Computed values

Calculations on CsKNaLuF₆ [No. 82] with DFT-PBEsol yield an average ε_∞ of 2.223, an orientationally averaged refractive index in the long-wavelength limit of 1.491 and a double refraction (n_e − n_o) of 0.004.

With DFT-PBEsol, we obtain for LiInP [P-3m1] (remark: doubtful) an average ε_∞ of 10.35, a κ_l,avg (300 K) of 7.576 W/(m·K), a 300 K lattice thermal conductivity (LTC) transverse to the c axis of 7.629 W/(m·K), a κ_L along the c axis at 300 K of 7.468 W/(m·K), a mean κ_lat of the monoisotopic crystal at T = 300 K of 7.594 W/(m·K) and an orientationally averaged refractive index in the long-wavelength limit of 3.217.

With DFT-PBEsol, we obtain for MgHgI₂ [No. 194] an average ε_∞ of 3.853, an orientationally averaged refractive index in the long-wavelength limit of 1.963 and a double refraction (n_e − n_o) of -0.161.

With DFT-r2SCAN, we obtain for Li₂MgBrCl₃ [No. 38] an average ε_∞ of 2.859 and an orientationally averaged refractive index in the long-wavelength limit of 1.691.

Calculations on Ba₃Sr₂N₂S₂ [No. 8] with DFT-PBEsol (remark: doubtful) yield an average ε_∞ of 6.505 and an orientationally averaged refractive index in the long-wavelength limit of 2.550.

Calculations on Mg₂AsN₃ [No. 36] with r2SCAN+D4 yield an average ε_∞ of 4.403 and an orientationally averaged refractive index in the long-wavelength limit of 2.098.

Calculations on Cs₃H₂F [No. 69] with r2SCAN+D3(BJ)-ATM yield an average ε_∞ of 2.733 and an orientationally averaged refractive index in the long-wavelength limit of 1.653.

Calculations on orthorhombic silver aluminum oxide (+4.5% [001] uniaxial strain, lateral dimensions fixed) with DFT-PBEsol (remark: doubtful) yield an average ε_∞ of 4.579 and an orientationally averaged refractive index in the long-wavelength limit of 2.140.

Calculations on Rb2Li2CaZnSe4 [C222] with GAM yield an average ε_∞ of 4.255 and an orientationally averaged refractive index in the long-wavelength limit of 2.063.

With DFT-PBEsol, we obtain for Li₂CaThTe₄ [No. 10] (remark: doubtful) an average ε_∞ of 8.309 and an orientationally averaged refractive index in the long-wavelength limit of 2.882.

With DFT-r2SCAN, we obtain for CuAgB₂S₄ [No. 82] an average ε_∞ of 7.458, an orientationally averaged refractive index in the long-wavelength limit of 2.731 and a double refraction (n_e − n_o) of -0.097.

With DFT-PBEsol, we obtain for Li2PbS3 [Imm2] (remark: doubtful) an average ε_∞ of 6.551, a κ_l,avg (300 K) of 5.962 W/(m·K), a mean κ_lat of the monoisotopic crystal at T = 300 K of 6.015 W/(m·K) and an orientationally averaged refractive index in the long-wavelength limit of 2.559.